Simulation summary

[DFT-PBEsol] TiScLa₂O₆ (space group P4/mmm) (remark: doubtful): total magnetic moment per atom = 0.01 Bohr magnetons per atom
[DFT-PBE] CdFeSeTe (space group Pmmm), on the lattice of CdFeSTe: total magnetic moment per atom = 0.00 Bohr magnetons per atom
[RPBE] MnAuCs₂Cl₆ (space group P-3m1), at 2 GPa: total magnetic moment per atom = 0.39 Bohr magnetons per atom
[DFT-PBE] AuCo₃ (space group Pm-3m), +4.5% uniaxial strain along [111], other dimensions held: total magnetic moment per atom = 1.32 Bohr magnetons per atom